Simulation summary

formula & symmetry & theory & magnetic moment per atom [μB per atom] \\
\hline
Ta12Li3O31 & Pm & r2SCAN meta-GGA & 0.0 \\